Computed values

We ran r2SCAN+rVV10 on a (100)-oriented surface of zinc blende magnesium telluride and found that its surface energy is 0.6 J/m2.
We ran r2SCAN on K5Ag4TbAu4F32 in P4 and found that its formation energy is -2.0 eV/atom.
When Fe5ZnAl9 in I4 is calculated with r2SCAN, the largest atomic moment is 1.11 μB, the magnetisation is 0.00 T, the size of the spin polarisation at Fermi level is 0.00 % and the lead of parallel spins over the best other order is -27 meV per magnetic atom.
When CuMgAlTe3 in Cc is calculated with r2SCAN+rVV10, the volume is 29 Å³/atom.
When Co2O(PO4) in I41/amd is calculated with r2SCAN+U, the density is 4.38 g/cm³ and the states at Fermi level is 0.116 per eV per atom.
We ran r2SCAN+U on V2NF3 in P4/mmm and found that its bulk modulus is 164 GPa.
When CoPd2ZrO6 in P1 is calculated with r2SCAN+U, the calculated band gap is 0.3 eV.
When Bi2IrSe5 in C2/m is calculated with r2SCAN+rVV10, the calculated least direct gap is 0.78 eV.